Computed values

[RPBE//r2SCAN+rVV10] Mo(110) bearing 8.0 terrace O per nm², etch step *MoO2 + *O → MoO3(g) (the Mo is an adatom, and takes O from the terrace), surface area of 1.12 nm² per cell (remark: not checked against measurements): reaction energy (to the separated products) = 3.20 eV, reaction energy (to the adsorbed products, before desorption) = 0.35 eV, desorption energy of the gaseous product = 2.85 eV, reaction energy (to the adsorbed product in its lowest form found) = -0.04 eV, desorption energy of the gaseous product (from its lowest adsorbed form found) = 3.25 eV
[r2SCAN+rVV10] Si(100)(2×1) with two H atoms per dimer (one on each Si), etch step (*Si)2(*SiH)SnF + HF(g) → (*Si)2SnF2 + *SiH2 (HF breaking the Sn-Si dimer bond; Sn in place of the reacting Si atom), simulation cell of 1.18 nm²: length of the new Sn-F bond in the product = 1.94 Å, length of the new Si-H bond in the product = 1.49 Å
[ωB97M-V/SMD//B3LYP-D4] aqueous oxidation of the Si-Si bond of SiH3-SiH3 (a cluster model of silicon) by H2O2 with F⁻, 1 mol dm⁻³ preassociated etchant, 3 further water molecules treated explicitly, oxidation in more than one elementary step (remark: this method missed its lab check): electronic energy of the reactant complex relative to the separated reactants = -17.4 kJ/mol, electronic energy of the first transition state relative to the separated reactants (Si-O forms and 2 H transfers) = 40.5 kJ/mol, electronic energy of the intermediate relative to the separated reactants (adduct) = 31.7 kJ/mol, electronic energy of the second transition state relative to the separated reactants (Si-O forms, Si-Si breaks, O-O breaks and H transfer) = 61.5 kJ/mol, electronic energy of the product complex relative to the separated reactants = -536.9 kJ/mol
[RPBE ΔSCF on r2SCAN+rVV10 geometries] bare (0001)-oriented ruthenium surface, C atom (in CO; bonded to O, and to 3 Ru of the surface) of reacted W(CO)6 (split into C5O5W (on Ru) and CO (on Ru)), surface concentration Γ = 0.99 nm⁻² (remark: its lab check passed, but had no case like this; other products may be lower): core-level C 1s binding energy (from the Fermi level, calibrated to one measured line) = 285.03 eV
[r²SCAN] amorphous phase of InGaZnO₄ (3 K/ps quench), O atom (bonded to 1 In, 1 Ga and 1 Zn; 2.97 Å from the defect) at an O vacancy (charge +2; the missing O was bonded to 2 In, 1 Ga and 1 Zn; nearest metals In at 2.3 Å, Zn at 2.4 Å, In at 2.4 Å, Ga at 2.7 Å and Zn at 3.2 Å) (remark: not checked against measurements; a learned potential made the glass; without the cell's charged background, about 0.2 eV higher per unit of positive charge; with the core hole its sign may differ): initial-state O 1s binding-energy shift (relative to its element's mean in the defect-free film) = 0.16 eV, initial-state O 1s binding-energy shift (relative to the same atom without the defect) = 0.38 eV
[DD-r2SCAN] 4H-SiC (P6₃mc), interstitial iron (Feᵢ), spin magnetic moments of 2 and 1 μB in charge states 0 and -1, respectively: mass-weighted displacement ΔQ between the charge states (0/-1) = 1.43 amu^½ Å, largest displacement of an atom between the charge states (0/-1) = 0.14 Å
[LAK ΔSCF on r2SCAN geometries] TiN(001)/m-HfO₂(010)/TiN(001) stack with 3.7 extra O atoms per nm², O atom (bonded to 1 Ti at 1.94 Å and 2 Hf at 2.02 to 2.29 Å; 5.2 Å from the defect's centre; 2.0 Å into the monoclinic HfO2(010) from the electrode's outer plane) at an O vacancy (4.3 Å into the monoclinic HfO2(010) from the electrode's outer plane) in a stack (remark: atoms' shifts narrowly missed their lab check; one small model of the interface; includes a wider rearrangement of the stack): core-level O 1s binding-energy shift (relative to the same atom without the defect) = 0.40 eV
[HSE06 (relaxed in HSE06)] interstitial hydrogen in amorphous indium zinc oxide (In:Zn = 1:2), averaged over sites (remark: a learned potential made the glass; not checked against measurements): lowest single-hop barrier (charge +1, the proton moves to another O) = 0.81 eV
[PBEsol on HSE06 geometries] monoclinic HfO₂ (P2₁/c), silicon-oxygen pair (Si_Hf–Oᵢ), charge +1, spin 1/2, about C1 symmetry, nucleus: O with 1 O at 1.32 Å, 1 Si at 1.83 Å and 1 Hf at 2.68 Å, part of the defect and with the most spin: isotropic ¹⁷O hyperfine coupling a = -21.7 MHz, axial ¹⁷O hyperfine coupling b (A∥ = a + 2b) = -79.3 MHz, net spin on the atom (in its Voronoi cell) = 0.441 electrons
[r2SCAN+rVV10 on rescaled rev-vdW-DF2 geometries] Sb in place of one Cu atom 2.1 Å below the Cu(111) surface (remark: the same calculation in rev-vdW-DF2 missed its lab check on pure metals): substitution energy (Sb taken from gaseous SbH3 minus 3/2 H2, Cu returned to solid Cu) = -0.54 eV, segregation energy (from the like site 4.1 Å deep, negative if this site is favored) = 0.05 eV
[PBE0-D3(BJ)/SMD//B3LYP-D4] H₃PO₄-mediated water attack that cleaves the Si–O bond of Si(OSiH₃)₂(CH₃)-OSiH₃ (a molecular model of a low-κ organosilicate) in aqueous solution, 1 M etchant, 3 more waters treated explicitly, associative channel (remark: this method missed its lab check): Gibbs energy barrier at 25 °C (largest rise from the reactants or any minimum reached first) = 106.6 kJ/mol, log10 of the Eyring rate per bond in s⁻¹ (25 °C, 1 mol/L of etchant) = -5.9
[RPBE on rescaled rev-vdW-DF2 geometries] Ni in place of one Ta atom 2.2 Å below the Ta(110) surface (remark: the same calculation in rev-vdW-DF2 missed its lab check on pure metals): substitution energy (Ni taken from ferromagnetic solid Ni, Ta returned to solid Ta) = 0.31 eV, segregation energy (from the like site 4.6 Å deep, negative if this site is favored) = 0.32 eV